First-principles data

r2SCAN ΔSCF on HSE06 geometries predicts that an O atom (bonded to 2 Si at 1.59 to 1.65 Å with an angle of 157°; 2.5 Å from the defect's centre; at the Si/SiO2 interface at the channel's upper face) at interstitial H (charge +1; 0.7 Å into the Si from the Si/SiO2 interface at the channel's upper face) in a stack of HfO2/SiO2 on Si(001) (remark: atoms' shifts narrowly missed their lab check; one small model of the interface) has an O 1s chemical shift relative to the same atom in the absence of the defect of 0.79 eV.